{"compound": "Ru", "space_group": "P63/mmc", "system": "(30-31) surface, unreconstructed, terrace ending in a close pair of planes, vicinal to (10-10), lowest-energy edge termination in PBEsol, whose least coordinated atom is Ru with 8 neighbours", "method": "DFT-PBEsol", "remark": "not checked against measurements", "E_vac − E_F [eV]": 4.93, "measured": "Ru (hexagonal close packed, P63/mmc): work function 4.71 eV"}